Computed values

According to r2SCAN+rVV10, polar orthorhombic (Pca21) Hf0.5Zr0.5O2 with Ca on 3.12% of the cation sites and compensating vacancies on 1.56% of the O sites (clamped to the polar phase's (111) plane at -1% biaxial strain, in its own lowest orientation, one quasi-random Zr16Hf15CaO63 cell) has a mean qB(Ca) of 1.58 e, a mean qB(Hf) of 2.73 e, a mean qB(Zr) of 2.69 e and a mean qB(O) of -1.36 e.
At the r2SCAN+rVV10 level, polar Pca2₁ ZrO2 containing Ca on 3.12% of cation sites together with compensating O-site vacancies on 1.56% of O sites ((001) growth plane, -2% biaxial strain, disorder represented by a single quasi-random Zr31CaO63 supercell) shows a mean qB(Ca) of 1.57 e, a mean qB(Zr) of 2.68 e and a mean qB(O) of -1.34 e.
According to r2SCAN+rVV10, monoclinic P21/c HfO2 with 3.12% cation-site Ca doping and 1.56% of O sites vacant for charge compensation (coherent with the (111) plane of the polar phase at -2% biaxial strain, in its own most stable orientation, one SQS supercell (Hf31CaO63)) (remark: the monoclinic phase is strongly distorted) has a mean qB(Ca) of 1.57 e, a mean qB(Hf) of 2.72 e and a mean qB(O) of -1.36 e.